We ran DFT-PBEsol on the (0001) Fr$_{2}$RbSb surface [P6$_{3}$/mmc] (18.0 Å thin film) and found that its surface energy is 0.1 J m-2. When the neutral point defect N$_{i}$ in Ti$_{5}$NbIr$_{6}$ [Immm] (24-atom cell, μ$_{i}$ = μ$_{i}$(pure element)) is calculated with DFT-r2SCAN, the energy of formation is -1.2 eV. We ran DFT-PBEsol on Si substituting for N in NaTaN2 [I-42d] (1 in 16) and found that its ΔE$_{sub}$ is 4.7 eV. When Y$_{7}$ScO$_{12}$ [Pm] is calculated with DFT-HSE06, the atomic volume is 13 Å³ per atom. When a (001) film of MgZrSb (about 7 Å thick (on the ordered crystal's own axes), with Lu for the outermost Mg) is calculated with DFT-PBEsol, the density of electronic states g(E) within roughly 0.2 eV on either side of the Fermi level is 0.980 states/eV per atom. When TaNiSi [Pnma] is calculated with MACE-MPA-0 (machine-learned potential), the atomic volume is 13 Å³ per atom. When the neutral point defect W$_{Se}$ (site 1 of 2) in NbW$_{4}$S$_{8}$Se$_{2}$ [Cm] (30-atom supercell) is calculated with r²SCAN+rVV10 (remark: doubtful: the average over energy may be far from the value at the Fermi level itself, and can even change the other way), the density of electronic states g(E) within roughly 0.4 eV on either side of the Fermi level is 0.227 states/eV per atom. When the neutral point defect C$_{i}$ in Pt$_{9}$CuIn$_{2}$ [P4/mmm] (24-atom cell, μ$_{i}$ = μ$_{i}$(pure element)) is calculated with PET-OMAD-S (machine-learned potential), the energy of formation is 1.3 eV. We ran DFT-r2SCAN on CuAgB2Se4 [I-4] and found that its atomic volume is 18 Å³ per atom. We ran MS0 on the (110) HfTiCu surface [P4/nmm] (10.8 Å thin film) and found that its calculated E$_{gap}$ is 0.0 eV. We ran DFT-r2SCAN on the (001) surface of Pd6NiIn5 [Immm] (12.9 Å film) and found that its mean nearest-neighbour (NN) spacing is 2.714 Å, its vertical distance between the film's topmost and bottommost nuclei is 11.38 Å and its minimum interatomic distance is 2.651 Å. When La$_{3}$GeS$_{2}$ [Immm] is calculated with DFT-HSE06, the calculated E$_{gap}$ is 0.0 eV. We ran vdW-DF-cx on W$_{4}$CoCuAl$_{10}$ [P4/mmm] and found that its density of electronic states g(E) within roughly 0.4 eV on either side of the Fermi level is 0.353 states/eV per atom, its spin polarization ratio near the Fermi energy is -36.08 % and its largest on-site spin moment is 1.189 μB. We ran optB88-vdW on hexagonal ZrO (remark: doubtful: the average over energy may be far from the value at the Fermi level itself, and can even change the other way) and found that its density of electronic states g(E) within roughly 0.4 eV on either side of the Fermi level is 0.096 states/eV per atom. When the (100) SrCd$_{2}$Ge$_{2}$ surface [I4/mmm] (8.9 Å thin film) is calculated with DFT (LDA), the density of electronic states g(E) within roughly 0.2 eV on either side of the Fermi level is 0.470 states/eV per atom. We ran DFT-HSE06 on PdAu$_{3}$Cu$_{2}$Sn$_{8}$ [Pm] and found that its formation energy is -0.1 eV per atom. When the (11$\bar{2}$0) ZnReF$_{6}$ surface [R$\bar{3}$] (5.2 Å thin film) is calculated with DFT-PBEsol, the largest on-site spin moment is 1.552 μB. We ran DFT-PBEsol on the neutral point defect H$_{i}$ in MgPt$_{6}$Pd [Fm$\bar{3}$m] (32-atom supercell) and found that its density of electronic states g(E) within roughly 0.4 eV on either side of the Fermi level is 0.926 states/eV per atom. We ran DFT-PBEsol on the point defect Bi$_{Ti}$ (site 2 of 3) in Ti$_{2}$CrN$_{3}$ [C2/m] (12.5% Bi doping) and found that its density of electronic states g(E) within roughly 0.4 eV on either side of the Fermi level is 0.379 states/eV per atom, its spin polarization ratio near the Fermi energy is -27.48 %, its net spin magnetisation per cell is 6.355 μB and its largest on-site spin moment is 1.855 μB. We ran DFT-HSE06 on MnFe$_{3}$Co$_{2}$ [Cmmm] and found that its calculated E$_{gap}$ is 0.0 eV. When an ultrathin sheet of TiP$_{2}$S$_{6}$ [R3] (layer count 1) is calculated with HSE06+D3, the calculated E$_{gap}$ is 2.4 eV. When the point defect Rh$_{Si}$ in Mn5Si3-type Y$_{5}$Si$_{3}$ (1 out of 12) is calculated with MACE-MPA-0 (machine-learned potential), the ΔE$_{sub}$ is 0.5 eV. When the point defect I$_{Se}$ in Cu$_{2}$HgGeS$_{2}$Se$_{2}$ [C2] (1 out of 8) is calculated with optB88-vdW, the calculated ε(lowest unoccupied) − ε(highest occupied) is 0.000 eV. We ran AM05 on the point defect Ga$_{In}$ in CuInSn [F$\bar{4}$3m] (25% Ga doping) (remark: doubtful) and found that its density of electronic states g(E) within roughly 0.4 eV on either side of the Fermi level is 0.334 states/eV per atom.